Hf5TiZr2O2 (I4/mmm)
functional: TM
density of states within about 0.4 eV of the Fermi level: 0.792 states/eV per atom

D03 triiron silicide
functional: r²SCAN
density of states within about 0.4 eV of the Fermi level: 0.747 states/eV per atom
spin polarisation near the Fermi level: -42.79 %
largest spin moment on one atom: 2.657 μB
lab value: ordered moment = 2.3 μB (D03, for Fe, B site, approximate, neutron diffraction)

Au6In (R-3)
functional: LDA
density of states within about 0.4 eV of the Fermi level: 0.307 states/eV per atom

Mn5Al8 (R3m)
functional: optB88-vdW
density of states within about 0.4 eV of the Fermi level: 0.695 states/eV per atom
spin polarisation near the Fermi level: -9.26 %
largest spin moment on one atom: 0.804 μB

CrIr3 (Pm-3m), Nb_{Cr} center, site fraction 1/8
functional: GGA-PBEsol
density of states within about 0.4 eV of the Fermi level: 0.749 states/eV per atom
spin polarisation near the Fermi level: 35.54 %
largest spin moment on one atom: 1.754 μB

D019 Ti3Sn (P63/mmc), Cd substituting for Sn, 1 in 6
functional: r²SCAN
density of states within about 0.4 eV of the Fermi level: 1.072 states/eV per atom

B2 PdCu (Pm-3m), Rh_{Pd} center, site fraction 1/16
functional: r2SCAN+D3(BJ)+SOC
remark: doubtful: the average over energy may be far from the value at the Fermi level itself, and can even change the other way
density of states within about 0.4 eV of the Fermi level: 1.068 states/eV per atom

discandium carbide (Sc2C) (P-3m1), Au_{Sc} center, site fraction 1/18
functional: r²SCAN
density of states within about 0.4 eV of the Fermi level: 0.646 states/eV per atom

Mg2PdBi (P4/mmm)
functional: vdW-DF-cx
density of states within about 0.4 eV of the Fermi level: 0.350 states/eV per atom

δ-titanium nitride, Ce_{Ti} center, site fraction 1/16
functional: GGA-PBEsol
density of states within about 0.4 eV of the Fermi level: 0.414 states/eV per atom

CaPtGeSi2 (I4mm), Zn_{Ge} center, site fraction 1/9
functional: HSE
density of states within about 0.4 eV of the Fermi level: 0.242 states/eV per atom

K2BF6 (Cm)
functional: GGA-PBEsol
density of states within about 0.4 eV of the Fermi level: 0.282 states/eV per atom

Hf2Al5Ga (C222)
functional: r²SCAN
density of states within about 0.4 eV of the Fermi level: 0.316 states/eV per atom
energy of mixing from HfGa3 and HfAl3 in the I4/mmm structure: 5.723 meV/atom

SrCa6Mg2 (P4/mmm), neutral V_{Ca} center (site 2 of 3), supercell size: 36 atoms
functional: r²SCAN
density of states within about 0.4 eV of the Fermi level: 1.038 states/eV per atom

Ru8PbB9 (R3m), distant dopant pair
functional: r²SCAN
density of states within about 0.4 eV of the Fermi level: 0.293 states/eV per atom

Cr4AuGaC2 (P-6m2)
functional: GGA-PBEsol
remark: doubtful: the cells may be in different spin or electronic states, so their differences needn't come from the stated change
density of states within about 0.4 eV of the Fermi level: 0.977 states/eV per atom

Mn2Ge (P6_3/mmc), As_{Ge} center, 25% As doping
functional: optB86b-vdW
density of states within about 0.4 eV of the Fermi level: 1.001 states/eV per atom
spin polarisation near the Fermi level: -11.42 %
net spin moment of the cell: 14.26 μB
largest spin moment on one atom: 1.907 μB

Ir4Mg2CdSi (Fmm2)
functional: LDA
density of states within about 0.4 eV of the Fermi level: 0.447 states/eV per atom

UFeSi (Pnma)
functional: rVV10
density of states within about 0.4 eV of the Fermi level: 1.536 states/eV per atom

La3Pd2NiSn3 (P31m)
functional: HISS
density of states within about 0.4 eV of the Fermi level: 0.256 states/eV per atom

Zr2Ta4C5Si (Pm)
functional: OFR2
density of states within about 0.4 eV of the Fermi level: 0.310 states/eV per atom

Sc2ZrAl6 (P6/mmm), neutral Zr vacancy, 54-atom cell
functional: r2SCAN+D3(BJ)
density of states within about 0.4 eV of the Fermi level: 0.353 states/eV per atom

Mo2V2S7Te (P3m1)
functional: r²SCAN
density of states within about 0.4 eV of the Fermi level: 0.222 states/eV per atom
spin polarisation near the Fermi level: -37.50 %
largest spin moment on one atom: 0.976 μB

Mg3Ag4Al (R-3m), neutral Mg_{Al} center, supercell size: 32 atoms
functional: HSE
density of states within about 0.4 eV of the Fermi level: 0.238 states/eV per atom

YPtAs (P6_3/mmc), neutral As_{i} center, supercell size: 36 atoms
functional: GGA-PBEsol
density of states within about 0.4 eV of the Fermi level: 0.320 states/eV per atom

cubic perovskite BaNbO3, Ti_{Nb} center, 25% Ti doping
functional: optB86b-vdW
density of states within about 0.4 eV of the Fermi level: 0.260 states/eV per atom

YV6Sn6 (P6/mmm), In_{Sn} center (6-fold site), 5.56% In doping
functional: r²SCAN
density of states within about 0.4 eV of the Fermi level: 0.584 states/eV per atom

SrCu3 (C2/m), neutral Cu vacancy (site 4 of 4), 36-atom cell
functional: r²SCAN
density of states within about 0.4 eV of the Fermi level: 0.434 states/eV per atom

ZrNb3Al2C2 (P3m1), N_{C} center (next to 3 Nb and 3 Zr), site fraction 1/8
functional: GGA-PBEsol
density of states within about 0.4 eV of the Fermi level: 0.375 states/eV per atom

YSc2AlC (P4/mmm), Zr_{Y} center, site fraction 1/8
functional: optB88-vdW
remark: doubtful: the average over energy may be far from the value at the Fermi level itself, and can even change the other way
density of states within about 0.4 eV of the Fermi level: 0.358 states/eV per atom

BaAuGe (P63/mmc), neutral Au-on-Ge antisite, 24-atom cell
functional: HSE
density of states within about 0.4 eV of the Fermi level: 0.522 states/eV per atom

NbSn3S8 (P3m1), I substituting for S (site 3 of 8), 1 in 24
functional: BEEF-vdW
density of states within about 0.4 eV of the Fermi level: 0.325 states/eV per atom